Computed values

* rhombohedral InAgSe$_{2}$ (space group R$\bar{3}$m, no. 166), (10$\bar{1}$1)-oriented surface: the study of adsorption in BEEF-vdW (on RPBE's structures) spread of the adsorption energy of OH over BEEF-vdW's ensemble 0.29 eV, spread of the adsorption energy of OOH over BEEF-vdW's ensemble 0.52 eV, spread of the adsorption energy of OH less that of OOH over BEEF-vdW's ensemble 0.28 eV